DFT results

| Formula | Space group | Method | Electron effective mass m* [m_e] |
|---|---|---|---|
| tetragonal Sr₂SnO₃F₂ | P4/nmm | DFT (r2SCAN) | 0.40 |